DFT results

When the 180° domain wall on (31-40) in wurtzite SiC (an IDB* with a kink every 3½ cells, whose step moves those kinks, at +4% biaxial strain across the polar axis) is calculated with HSE06 on r²SCAN+rVV10 geometries (remark: not checked against measurements), the wall energy is 430 mJ/m² and the barrier for the whole wall to move one step is 244.1 mJ/m².
When a substitutional scandium dopant (Sc<sub>C</sub>) in C [Fd-3m] (charge +1, no free-carrier scattering, 1e20 defects/cm³) is calculated with PBEsol (partly with r²SCAN force constants) + T-matrix and Boltzmann transport (remark: the same calculation in r2SCAN missed its lab check on dopants that give free carriers; rough, as its electronic state depends on the k-points; rough, as it relaxed to another structure than r2SCAN's; that move may be an artifact of one k-point; rough, as its distortion may be an artifact of one k-point), the lattice thermal conductivity at 300 K (free paths limited by boundaries to 20 nm) is 58.0 W/(m K), the lattice thermal conductivity at 300 K (free paths limited by boundaries to 100 nm) is 137 W/(m K) and the lattice thermal conductivity at 300 K (free paths limited by boundaries to 1000 nm) is 231 W/(m K).
When the gas-phase reaction WCl5(NHtBu) → WCl5 + NHtBu is calculated with ωB97M(2)//PBE0-D3(BJ) (remark: not checked against measurements; spin-orbit coupling is treated only roughly), the bond dissociation enthalpy at 298 K is 223.7 kJ/mol.
When the Langmuir–Hinshelwood step CH<sub>3</sub>CH<sub>2</sub>OH* + F* → CH<sub>3</sub>CH<sub>2</sub>O* + HF* on the (110) surface of Mo precovered with 10.7 F per nm² (1.12 nm² cell) is calculated with harmonic transition-state theory on rev-vdW-DF2 (remark: this method missed its lab check on clean surfaces' barriers; the layer rearranges into a higher form than its reference, and a lower one may exist; the layer has a lower arrangement that the search missed), the log10 of the forward rate constant in s⁻¹ (200 °C, per site at unit coverages) is 4.9, the log10 of the forward rate constant in s⁻¹ (300 °C, per site at unit coverages) is 6.5 and the log10 of the forward rate constant in s⁻¹ (400 °C, per site at unit coverages) is 7.6.
We ran r²SCAN ΔSCF on r²SCAN+rVV10 geometries on a C atom (in C3H7Cl2Si; bonded to 2 H and 2 C) of reacted Si(nPr)Cl3 (split into C3H7Cl2Si (on O) and Cl (on Si)) on dehydrated a-SiO<sub>2</sub> surface carrying free OH groups (1.4 per nm²) alongside strained, exposed Si atoms (coverage 0.69 per nm²) (remark: not checked against measurements; one small patch, and a learned potential made the glass; the surface is metastable, as it has a lower form; other products may be lower) and found that its core-level C 1s binding-energy shift (relative to C bonded to 2 H and 2 C in gaseous Si(nPr)Cl3) is -0.38 eV, its initial-state part of the C 1s shift (relative to C bonded to 2 H and 2 C in gaseous Si(nPr)Cl3) is 0.15 eV and its final-state (screening) part of the C 1s shift (relative to C bonded to 2 H and 2 C in gaseous Si(nPr)Cl3) is -0.53 eV.
We ran HSE06 on r²SCAN geometries on a Zn atom (bonded to 4 O at 1.92 to 2.09 Å) in amorphous multicomponent oxide with In, Ga and Zn cations in a mole ratio of 4:1:1 (defect-free, quenched sample 3) (remark: such values missed their lab check; a learned potential made the glass) and found that its quadrupole coupling C_Q of ⁶⁷Zn is 23.8 MHz.
We ran RPBE-D3//r²SCAN+rVV10 on imidazole adsorbed on amorphous Si3N4 with 4.3 NH2 and 4.3 NH per nm² (coverage 0.86 per nm², intact) (remark: not checked against measurements; one small patch, and a learned potential made the glass; the surface is metastable, as it has a lower form) and found that its adsorption energy (negative if bound) is -0.97 eV.
We ran optB88-vdW//rev-vdW-DF2 on the reaction Ta(HI)(NH)* → Ta(NH)* + HI* on N-terminated ε-TaN(10-11) (remark: the same calculation in rev-vdW-DF2 missed its lab check) and found that its activation barrier from the adsorbed reactant is 0.74 eV.